crystal & space group & system & functional & result \\
\hline
monoclinic P1 Sb1 Si1 Zn1 & #9 & +0.75% biaxial strain in the (001) plane & HISS+SOC & theoretical band gap 1.55 eV \\
orthorhombic Cd1 Pb3 Te4 & #47 & - & BEEF-vdW & lowest optical phonon at the zone centre (negative if imaginary) -47.71 cm⁻¹ \\